{"compound": "diamond cubic Si", "space_group": "Fd-3m", "system": "Pd on Si's site, charge -1, spin 1/2, about C1 symmetry, nucleus: Si with 4 Si at 2.34 to 2.36 Å, 3.85 Å from the atom with the most spin", "method": "PBEsol on HSE06 geometries", "remark": "not the lowest state that a search found; the ground state is unsure; rough, as it's sensitive to the k-mesh; the isotropic part lacks core polarization", "isotropic HFCC of ²⁹Si [MHz]": -16.9, "anisotropic HF interaction constant b for ²⁹Si (defined by A∥ = a + 2b) [MHz]": -2.09}